Simulation summary

Q: What does r2SCAN+rVV10 give for half-Heusler YAuPb (100) (another cut)?
A: The surface energy is 1.42 J m-2.

Q: What does r2SCAN+rVV10 give for marcasite FeTe₂ (100) (no spin)?
A: The surface energy is 1.46 J m-2.